Crystal  Space group  Case  Method  Remark  Result
tungsten(VI) oxide (WO3)  P2_1/c, monoclinic  Be_W  DD-RSH-CAM  this charge state isn't settled  shortest Be–O bond length, q = -4 1.54 Å; beryllium displacement from the lattice site in the -4 charge state 0.88 Å
cubic STO  -  Be_Ti  HSE06  -  shortest Be–O bond length, q = +2 1.59 Å; beryllium displacement from the lattice site in the +2 charge state 0.79 Å; shortest Be–O bond length, q = -2 1.59 Å; beryllium displacement from the lattice site in the -2 charge state 0.75 Å